Crystal, Space group, System, Method, Remark, Ionization potential [eV]
HgZnS2, #156, "(11-20) slab, 3.9 Å thick film", HSE06@PBE, -, 6.8
GeSb2Se2Te2, #160, "free-standing 2D crystal, 2-layer stack", HSEsol, doubtful, 6.1